Mo3In (Pm-3n) by r2SCAN -> density 10.14 g/cm³, cohesive energy 4.69 eV/atom, states at Fermi level 0.501 per eV per atom
MgMnO₄Sc (#15) by r2SCAN+U -> density 3.92 g/cm³, energy above competing phases 39 meV/atom
Cu₃N₃Nb₂S (#1), nonmagnetic calculation by r2SCAN+rVV10 -> density 6.94 g/cm³, cohesive energy 5.44 eV/atom, states at Fermi level 0.266 per eV per atom
AlDy₂O₅Rb (#14) by r2SCAN -> density 5.76 g/cm³
BW₄Y (#59) by r2SCAN -> density 14.04 g/cm³, energy above competing phases 47 meV/atom, cohesive energy 7.15 eV/atom, states at Fermi level 0.42 per eV per atom
NbO₅Ru (#5) by r2SCAN+rVV10 -> density 5.80 g/cm³, energy above competing phases 47 meV/atom, cohesive energy 5.92 eV/atom
AlMnO₆Sc₂ (#187) by r2SCAN+U -> density 4.15 g/cm³, energy above competing phases 43 meV/atom
HgSn₂ (#191), nonmagnetic calculation by r2SCAN -> density 9.01 g/cm³, cohesive energy 2.22 eV/atom, states at Fermi level 0.46 per eV per atom
MgPtSn2 (I4/mmm) by r2SCAN -> density 8.03 g/cm³, energy above competing phases 255 meV/atom, cohesive energy 3.77 eV/atom, states at Fermi level 0.42 per eV per atom
Br₆GeHgMo (#2) by r2SCAN+rVV10 -> density 5.04 g/cm³, energy above competing phases 26 meV/atom, cohesive energy 2.81 eV/atom
Cu₂V₃W₅ (#11) by r2SCAN -> density 13.90 g/cm³, energy above competing phases 24 meV/atom, cohesive energy 6.22 eV/atom, states at Fermi level 0.46 per eV per atom
CuO₅SbZr (#9) by r2SCAN+rVV10 -> density 6.46 g/cm³, energy above competing phases 84 meV/atom, cohesive energy 5.54 eV/atom, states at Fermi level 0.14 per eV per atom
HgSe₅Zn₄ (#4) by r2SCAN+rVV10 -> density 6.03 g/cm³, energy above competing phases 12 meV/atom, cohesive energy 2.80 eV/atom
S₅TaTi₂ (#156) by r2SCAN+rVV10 -> density 5.01 g/cm³, energy above competing phases 8 meV/atom, cohesive energy 5.70 eV/atom, states at Fermi level 0.35 per eV per atom
Cr3Ni3Pd (Amm2) by r2SCAN -> density 8.48 g/cm³, energy above competing phases 35 meV/atom, cohesive energy 4.08 eV/atom, states at Fermi level 0.72 per eV per atom
LiLuScTaO6 (Pm) by r2SCAN -> density 6.88 g/cm³, energy above competing phases 17 meV/atom, cohesive energy 6.90 eV/atom
AgLa (#63) by r2SCAN -> density 7.13 g/cm³, cohesive energy 3.66 eV/atom, states at Fermi level 0.852 per eV per atom
BiAlO4 (I41md) by r2SCAN -> density 7.38 g/cm³, energy above competing phases 97 meV/atom, cohesive energy 4.72 eV/atom
BiLaO₄Zn (#19) by r2SCAN+rVV10 -> density 7.05 g/cm³, energy above competing phases 93 meV/atom, cohesive energy 5.07 eV/atom
BiSe₆Si₂ (#2) by r2SCAN -> density 4.44 g/cm³, energy above competing phases 10 meV/atom, cohesive energy 3.44 eV/atom
KTeCl6 (C2/c) by r2SCAN+rVV10 -> density 2.74 g/cm³, energy above competing phases 36 meV/atom, cohesive energy 2.49 eV/atom
GaMo3N5 (P1) by r2SCAN -> density 7.62 g/cm³, energy above competing phases 82 meV/atom, cohesive energy 5.35 eV/atom, states at Fermi level 0.08 per eV per atom
P₇Pt₃ (#148) by r2SCAN+rVV10 -> density 7.55 g/cm³, energy above competing phases 370 meV/atom, cohesive energy 4.67 eV/atom, states at Fermi level 0.48 per eV per atom
Co2Sb2Se5 (P21/m) by r2SCAN+rVV10 -> density 5.67 g/cm³, energy above competing phases 102 meV/atom, cohesive energy 3.46 eV/atom
MoRe2Os5C2 (P-6m2) by r2SCAN -> density 19.11 g/cm³, energy above competing phases 69 meV/atom, cohesive energy 7.68 eV/atom, states at Fermi level 0.44 per eV per atom
Al₃IrSiW (#38) by r2SCAN -> density 9.59 g/cm³, energy above competing phases 110 meV/atom, cohesive energy 5.56 eV/atom, states at Fermi level 0.05 per eV per atom
C₂MnMo₃ (#7) by r2SCAN -> density 8.41 g/cm³, energy above competing phases 25 meV/atom, cohesive energy 5.99 eV/atom, states at Fermi level 0.44 per eV per atom
Hf₃K₅Te₁₄Ti₄ (#164) by r2SCAN -> density 5.54 g/cm³, energy above competing phases 36 meV/atom, cohesive energy 3.87 eV/atom, states at Fermi level 0.37 per eV per atom
Co5Si10Bi2 (P-3m1), no spin by r2SCAN+rVV10 -> density 6.39 g/cm³, cohesive energy 4.93 eV/atom, states at Fermi level 0.284 per eV per atom
AlHTe (#14) by r2SCAN+rVV10 -> density 4.10 g/cm³, energy above competing phases 27 meV/atom, cohesive energy 3.16 eV/atom
Cl₆MnRb₄ (#167) by r2SCAN+U+rVV10 -> density 3.03 g/cm³, energy above competing phases -4 meV/atom
ScBeCF (P63mc) by r2SCAN -> density 3.31 g/cm³, energy above competing phases 124 meV/atom, cohesive energy 5.75 eV/atom